{"compound": "(110) zincblende AlN surface", "system": "9.3-Å-thick slab", "method": "PBE+D3(BJ)", "ionization potential [eV]": 5.7, "experiment": "AlN (P63mc): ionisation energy = 9.5 eV (air-exposed epitaxial film, unchanged after sputter and anneal, synchrotron ARUPS)"}
{"compound": "Sn4S5Se3", "system": "isolated sheet", "method": "DFT (PBEsol)", "remark": "doubtful", "ionization potential [eV]": 6.1}
{"compound": "(010) orthorhombic CaCl2 surface", "space_group": "Pnnm", "system": "6.5-Å-thick slab", "method": "DFT (PBE)", "ionization potential [eV]": 7.8}
{"compound": "(11-20) ZrSiC2 surface", "space_group": "R3m", "system": "8.2-Å-thick slab", "method": "r2SCAN meta-GGA", "ionization potential [eV]": 3.7}
{"compound": "Cd2Hg3ZnTe6", "space_group": "Cm", "system": "(010) surface, 13.5 Å film", "method": "r2SCAN meta-GGA", "ionization potential [eV]": 5.2}
{"compound": "(010) In2SbAs surface", "space_group": "Cm", "system": "20.1-Å-thick slab", "method": "DFT-LDA", "ionization potential [eV]": 4.7}
{"compound": "(010) Ga2Al3P5 surface", "space_group": "Cm", "system": "7.7-Å-thick slab", "method": "DFT (PBEsol)", "ionization potential [eV]": 5.6}
{"compound": "WSeTe", "space_group": "P-3m1", "system": "isolated sheet, 3 layers thick", "method": "rev-vdW-DF2", "remark": "doubtful", "ionization potential [eV]": 4.4}
{"compound": "In2SeS", "space_group": "R3m", "system": "isolated sheet, 3 layers thick", "method": "HSE06@PBE", "remark": "doubtful", "ionization potential [eV]": 6.3}
{"compound": "PbTe", "system": "sheet", "method": "DFT (PBE)", "ionization potential [eV]": 4.6}
{"compound": "(010) BiSbSeTe2 surface", "space_group": "Cm", "system": "4.2-Å-thick slab", "method": "DFT (PBE)", "ionization potential [eV]": 5.0}
{"compound": "MgZnSe2", "system": "(11-20) film, about 8 Å thick ({110} on the underlying cubic axes), with Te for the outermost Se", "method": "PBE+D3", "ionization potential [eV]": 5.8}